DFT results

A neutral F vacancy (site 2 of 2) in SnI2O6F2 in P21 (44-atom cell) was studied in r2SCAN+D3(BJ), where its mean outward shift of the defect site's first shell of neighbours equals -0.100 Å and its largest shift of a host atom equals 0.164 Å. Within r2SCAN meta-GGA, neutral Nb on the Pt site (Nb_{Pt}) (next to 4 Nb and 8 Pt) in monoclinic intermetallic NbPt5Cu2 in C2/m (32-atom host supercell) is found to have a mean outward shift of the defect site's first shell of neighbours of 0.004 Å and a largest shift of a host atom of 0.050 Å.